At the HSE06 hybrid DFT level, Zn₂GaO₂N [Cmc2₁] shows an electronic part of the relative permittivity (ε_el) of 4.25, a refr. index of 2.06, a linear birefringence of 0.037, an electronic zero-frequency reflectivity R(0) of 0.120 and an electronic polarizability of 8.71 Å³ per formula unit.

At the HSE06 hybrid DFT level, baddeleyite-type NbON [P2₁/c] shows an electronic part of the relative permittivity (ε_el) of 8.40, a refr. index of 2.90, a linear birefringence of 0.286, an electronic zero-frequency reflectivity R(0) of 0.237 and an electronic polarizability of 5.46 Å³ per formula unit.

At the HSE06 hybrid DFT level, Hf₂Pt₂GaSb [I4̄2d] shows an electronic part of the relative permittivity (ε_el) of 14.5, a refr. index of 3.81, a linear birefringence of 0.008, an electronic zero-frequency reflectivity R(0) of 0.342 and an electronic polarizability of 23.9 Å³ per formula unit.

At the r²SCAN and r²SCAN+rVV10 level, C₂H₅N₃NaO₄PS [P1̄] shows an electronic part of the relative permittivity (ε_el) of 2.68, a vibrational part of the static dielectric constant of 2.10, a refr. index of 1.64, a linear birefringence of 0.237, an electronic zero-frequency reflectivity R(0) of 0.059 and an electronic polarizability of 16.2 Å³ per formula unit.